Computed values

| compound | functional | remark | result |
|---|---|---|---|
| (10-14) grain boundary in Ru, second form, with C in hole 2 and C in hole 3 and C for its tight atom | r2SCAN (our DFT code, on a learned potential's structure, mesh ang: 32) | - | segregation energy per defect -0.937 eV; boundary energy 0.324 J/m² |
| P for Ge in the film (site 1, with 4 Ti and 2 Ge as neighbours) at a contact of amorphous Ti0.50(Si,Ge)0.50 on Si0.5Ge0.5, sample 24 | r2SCAN (VASP, relaxed) | - | segregation energy from the bulk -1.43 eV; shift of the electron barrier -0.0101 eV; volume added by the dopant -0.660 Å³ |
| S in a void of the film (site 3, with 4 Ti, 2 Ge and 1 Si as neighbours) at a contact of amorphous Ti0.62(Si,Ge)0.38 on Si0.5Ge0.5, sample 3 | r2SCAN (VASP, relaxed) | - | segregation energy from the bulk -1.81 eV; shift of the electron barrier 0.015 eV; volume added by the dopant 16.3 Å³ |
| O2 on Os_ML/Zn(0001) (ε = +8%, θO = 3/4 ML) | r2SCAN (VASP) | - | O2 dissociation barrier 0.30 eV; O2 dissociative adsorption energy -3.38 eV; work function before O2 arrives 6.08 eV |
| O2 interacting with the -4.5%-strained Re(0001) slab carrying 3/4 ML of chemisorbed oxygen | the mean of r2SCAN and BEEF-vdW | may be unconverged | work function before O2 arrives 6.64 eV |
| As-on-Si defect in atomic layer 3 (site 1, next to 4 Si atoms) of the Si/amorphous Ti0.33Si0.67 junction, sample 1 | PET-MAD (a learned potential, unrelaxed) | - | segregation energy from the bulk -0.175 eV |
| (31-40) ruthenium grain boundary with the atom at its small-volume site removed | LDA (SIESTA, on a learned potential's structure, single-ζ) | - | specific resistance 0.7274 fΩ m² |
| oxygen on Pt(111), after 300 L of O2 at 600 K | kinetic Monte Carlo on PET-MAD (a learned potential) | - | oxygen coverage 0.48 ML |
| Ga for Si in plane 2 (site 3, with 4 Si as neighbours) at a contact of amorphous Ti0.33Si0.67 on Si, sample 1 | a tunnelling model on r2SCAN (VASP, unrelaxed) | - | log10 of the contact resistivity in Ω cm² -9.21 |
| As hopping along Si²⁺-O-Sn(for Si⁴⁺) at a Si(110)/SiO2 interface, model A (across 32: Si-O-Si 157°) at +0.7% strain | PET-MAD (a learned potential) | - | formation energy relative to the atom in crystalline Si 5.04 eV; energy change in the hop -2.38 eV |
| In-on-Si defect in atomic layer 2 (site 1, next to 4 Si atoms) of the Si/amorphous Ti0.50Si0.50 junction, sample 1 | r2SCAN (VASP, relaxed, spin orbit: False) | - | segregation energy from the bulk -1.07 eV; shift of the electron barrier 0.247 eV; volume added by the dopant 4.52 Å³ |
| Ir Σ3(111) GB + N_i (site 1, 2× cell) | PET-MAD (a learned potential) | - | segregation energy per defect -0.276 eV; excess volume 0.785 Å |
| Se for Ge in plane 5 (site 8, with 1 Ge and 3 Si as neighbours) at a contact of amorphous Ti0.50(Si,Ge)0.50 on Si0.5Ge0.5, wide sample 2 | PET-MAD (a learned potential, unrelaxed) | - | segregation energy from the bulk -0.0404 eV |
| C hopping along Si⁰-Si²⁺-O at a Si(001)/SiO2 interface, model A (entry 38: Si-Si 2.34 Å, Si-O-Si 143°) | PET-MAD (a learned potential) | - | formation energy relative to the atom in crystalline Si 0.985 eV; energy change in the hop 3.74 eV |
| Σ3 twist (110) grain boundary in Mo with S in hole 1 and its roomy atom taken out and its tight atom taken out | PET-MAD (a learned potential) | - | segregation energy per defect -1.57 eV; excess volume 0.971 Å |
| N migration along O-Si⁴⁺-S (S substituting for O) at the Si(111)/SiO2 interface (model A, around site 10, Si-O-Si angles 133° and 122°) | HSE06 | the structure didn't stay intact | energy change in the hop -1.89 eV; migration barrier 0.983 eV |